- La12MgGe5 (Immm): DFT-r2SCAN electrons per atom (filled shells, La 5d) 2.2, band centre from the Fermi level (filled shells, La 5d) -1.32 eV, electrons per atom (filled shells, La 4f) 0.1, band centre from the Fermi level (filled shells, La 4f) -1.09 eV, electrons per atom (filled shells, Ge 4s) 1.3, band centre from the Fermi level (filled shells, Ge 4s) -8.14 eV
- Ag2La3Zn3 (Cmcm): DFT-r2SCAN electrons per atom (filled shells, Zn 3d) 9.9, band centre from the Fermi level (filled shells, Zn 3d) -7.33 eV
- Ba7BiTe5 (Cmcm): r²SCAN+rVV10 electrons per atom (filled shells, Ba 5p) 6.0, band centre from the Fermi level (filled shells, Ba 5p) -14.59 eV, electrons per atom (filled shells, Bi 6s) 1.9, band centre from the Fermi level (filled shells, Bi 6s) -10.18 eV, electrons per atom (filled shells, Bi 6p) 4.9, band centre from the Fermi level (filled shells, Bi 6p) -1.65 eV
- Ag3Cl7Ir (Cm): r²SCAN+rVV10 electrons per atom (filled shells, Ag 4d) 9.8, band centre from the Fermi level (filled shells, Ag 4d) -2.45 eV, electrons per atom (filled shells, Ir 5d) 7.3, band centre from the Fermi level (filled shells, Ir 5d) -2.66 eV, electrons per atom (filled shells, Cl 3p) 5.4, band centre from the Fermi level (filled shells, Cl 3p) -3.16 eV
- AsIn2Y5 (I4/mcm): DFT-r2SCAN electrons per atom (filled shells, Y 4d) 2.0, band centre from the Fermi level (filled shells, Y 4d) -1.70 eV, electrons per atom (filled shells, In 5s) 1.1, band centre from the Fermi level (filled shells, In 5s) -5.87 eV, electrons per atom (filled shells, In 5p) 2.5, band centre from the Fermi level (filled shells, In 5p) -1.82 eV
- CaGe2N4Yb (I-4): DFT-r2SCAN electrons per atom (filled shells, Ge 4p) 1.3, band centre from the valence band top (filled shells, Ge 4p) -6.80 eV, electrons per atom (filled shells, N 2p) 4.4, band centre from the valence band top (filled shells, N 2p) -5.27 eV
- Au3In2Sb (Cmcm): DFT-r2SCAN electrons per atom (filled shells, Sb 5s) 1.8, band centre from the Fermi level (filled shells, Sb 5s) -9.34 eV, electrons per atom (filled shells, Sb 5p) 3.4, band centre from the Fermi level (filled shells, Sb 5p) -3.50 eV
- Ag2O4ScY (P-3m1): DFT-r2SCAN electrons per atom (filled shells, O 2p) 5.0, band centre from the valence band top (filled shells, O 2p) -2.66 eV
- InNdNi (P-62m): DFT-r2SCAN electrons per atom (filled shells, In 5p) 2.2, band centre from the Fermi level (filled shells, In 5p) -2.27 eV
- CoGa3La3Sn2 (P-62m): DFT-r2SCAN electrons per atom (filled shells, Ga 4s) 1.2, band centre from the Fermi level (filled shells, Ga 4s) -6.10 eV, electrons per atom (filled shells, Ga 4p) 2.0, band centre from the Fermi level (filled shells, Ga 4p) -2.77 eV, electrons per atom (filled shells, Sn 5s) 1.3, band centre from the Fermi level (filled shells, Sn 5s) -7.17 eV
- manganese sulfide (Amm2): DFT-r2SCAN electrons per atom (filled shells, Mn 3d) 5.4, band centre from the valence band top (filled shells, Mn 3d) -3.02 eV, electrons per atom (filled shells, S 3p) 5.0, band centre from the valence band top (filled shells, S 3p) -3.47 eV
- Cu15La2Zn2 (R-3m): DFT-r2SCAN electrons per atom (filled shells, Zn 3d) 10, band centre from the Fermi level (filled shells, Zn 3d) -7.70 eV